DFT results

Pb4SnSSe4 [#87], (100) surface, 14.3 Å slab; r2SCAN; VBM depth below vacuum: 4.51 eV
TiSnPtS6 [#146], ultrathin sheet, number of layers: 1; r2SCAN+D3(BJ) (remark: doubtful); VBM depth below vacuum: 6.81 eV
TaMoReSe6 [#8], ultrathin sheet, 2-layer-thick film; HSE06+D3; VBM depth below vacuum: 5.45 eV
Na3Ba3PBi2 [#189], (10-10) surface, 21.7 Å slab; r2SCAN; VBM depth below vacuum: 2.94 eV